{"compound": "tetragonal Ga₂S₂Te", "space_group": "I4₁md", "method": "HSE06 hybrid DFT", "theoretical band gap [eV]": 3.04}
{"compound": "CaGeP2O8", "space_group": "C2/m", "system": "on the lattice of SrGeP2O8", "method": "SCAN+rVV10", "theoretical band gap [eV]": 4.82}
{"compound": "BeZnSn2As4", "space_group": "I-4", "method": "HSE06 hybrid DFT", "theoretical band gap [eV]": 1.16}
{"compound": "trigonal Ta₃Mo₃Al₂C₄", "space_group": "P3m1", "method": "r2SCAN meta-GGA", "theoretical band gap [eV]": 0.00}
{"compound": "monoclinic Ca₂LaTaO₆", "space_group": "C2/m", "system": "shear strain of +2.25% between the [100] and [010] directions", "method": "DD-r2SCANH+SOC", "theoretical band gap [eV]": 5.95}
{"compound": "monoclinic Si₃C₂", "space_group": "Cm", "system": "ε_biax = +1.6% in the (001) plane", "method": "DFT (PBEsol)", "theoretical band gap [eV]": 0.00}
{"compound": "tetragonal ScCoFeGe₂", "space_group": "I4̄m2", "method": "r2SCAN meta-GGA", "theoretical band gap [eV]": 0.00}
{"compound": "monoclinic Cd₃ZnSe₃Te", "space_group": "Cm", "method": "HSE06 hybrid DFT", "theoretical band gap [eV]": 1.33}
{"compound": "rock-salt CdS", "space_group": "Fm3̄m", "system": "uniaxially strained by +1% along [110]", "method": "GW (G0W0 from r2SCAN)", "theoretical band gap [eV]": 1.18, "measured": "unstrained CdS (P63mc): band gap = 2.4 eV (bulk)"}
{"compound": "tetragonal Al₃P₂As", "space_group": "I4̄m2", "system": "at 1 GPa", "method": "HSE06 hybrid DFT", "theoretical band gap [eV]": 2.16}
{"compound": "Gd3NiAg2", "space_group": "P4/mmm", "method": "HSE06 hybrid DFT", "theoretical band gap [eV]": 0.00}
{"compound": "orthorhombic MgCd₃SeTe₃", "space_group": "Pmm2", "system": "uniaxially strained by -2% along [010]", "method": "vdW-DF-cx", "theoretical band gap [eV]": 0.71}
{"compound": "hexagonal Sc₃Au₂Sn₃", "space_group": "P6̄2m", "method": "r2SCAN meta-GGA", "theoretical band gap [eV]": 0.00}
{"compound": "tetragonal Mn₂Pt₃", "space_group": "I4/mmm", "method": "r2SCAN meta-GGA", "remark": "not the ground state", "theoretical band gap [eV]": 0.00}
{"compound": "orthorhombic SrNi₂SiGe", "space_group": "Fmm2", "method": "HSE03", "theoretical band gap [eV]": 0.00}
{"compound": "monoclinic Pb₄Cd₂Se₅S", "space_group": "C2/m", "method": "mBJ", "theoretical band gap [eV]": 1.05}